{"compound": "corundum-type titanium(III) oxide", "system": "-0.5% [112̄0] uniaxial strain", "method": "GGA-PBE", "remark": "doubtful", "density of electronic states g(E) within roughly 0.2 eV on either side of the Fermi level [states/eV per atom]": 0.425}